First-principles data

| formula | space group | case | experiment | functional | remark | result |
|---|---|---|---|---|---|---|
| SnS | Pnma | +2% uniaxial strain along [001], other dimensions held | - | PBEsol | - | lowest optical phonon frequency at Γ (imaginary shown as negative) 39.10 cm^-1 |
| tetragonal WCo2Al | P4/mmm | - | - | MACE-MPA-0 (machine-learned potential) | - | lowest optical phonon frequency at Γ (imaginary shown as negative) 126.7 cm^-1 |
| B20 CoGe | - | - | - | r2SCAN | - | lowest optical phonon frequency at Γ (imaginary shown as negative) 144.2 cm^-1 |
| NbNiCuAl | P4mm | - | - | PET-OMat-S (machine-learned potential) | - | lowest optical phonon frequency at Γ (imaginary shown as negative) 149.1 cm^-1 |
| hexagonal Os | P63/mmc | ε_biax = +1.5% in the (0001) plane | - | PBEsol | - | lowest optical phonon frequency at Γ (imaginary shown as negative) 167.2 cm^-1 |
| trigonal GeTi3O8 | P312 | - | - | PET-OMat-S+D3(BJ) (machine-learned potential) | - | lowest optical phonon frequency at Γ (imaginary shown as negative) 12.15 cm^-1 |
| GeSi2 | I-4m2 | +1% biaxial strain in the (001) plane | - | Tersoff (force field) | - | lowest optical phonon frequency at Γ (imaginary shown as negative) 148.4 cm^-1 |
| orthorhombic HfTi2O6 | C222 | - | - | PBE | - | lowest optical phonon frequency at Γ (imaginary shown as negative) 14.83 cm^-1; direction-averaged optical dielectric constant 3.237 |
| orthorhombic SiO2 | Imma | ε_biax = +0.8% in the (100) plane | - | CHGNet 0.3.0 (machine-learned potential) | - | lowest optical phonon frequency at Γ (imaginary shown as negative) 43.13 cm^-1 |
| LiAsO2 | R-3m | - | - | PBE+D3(BJ) | - | lowest optical phonon frequency at Γ (imaginary shown as negative) -189.7 cm^-1 |
| rhombohedral Co3Pb2 | R-3m | - | - | EAM (force field) | doubtful: it relaxed to a cell whose proportions differ from the given one's by over 8% | lowest optical phonon frequency at Γ (imaginary shown as negative) 50.26 cm^-1 |
| tetragonal YSc2GaN4 | I4/mmm | - | - | PET-OMat-S (machine-learned potential) | - | lowest optical phonon frequency at Γ (imaginary shown as negative) -166.1 cm^-1 |
| layered alpha-LiAlO2 | - | - | - | PBEsol+D3(BJ) | - | lowest optical phonon frequency at Γ (imaginary shown as negative) 295.1 cm^-1 |
| cubic RuSi2 | Fm-3m | - | - | PET-OMat-S (machine-learned potential) | - | lowest optical phonon frequency at Γ (imaginary shown as negative) 270.7 cm^-1 |
| wurtzite MgS | P63mc | ε_biax = +1.6% in the (0001) plane, all other strains zero | unstrained MgS (B1, Fm-3m): refractive index 2.271 (at 589 nm); unstrained MgS (rock-salt, Fm-3m): electronic permittivity 5.11 | PBEsol | - | lowest optical phonon frequency at Γ (imaginary shown as negative) 90.47 cm^-1; direction-averaged optical dielectric constant 4.112; orientationally averaged refractive index in the long-wavelength limit 2.028; refractive index difference ne − no 0.029 |
| tetragonal CaMgNH | I41md | - | - | PET-OMAD-S+D3(BJ) (machine-learned potential) | - | lowest optical phonon frequency at Γ (imaginary shown as negative) 144.4 cm^-1 |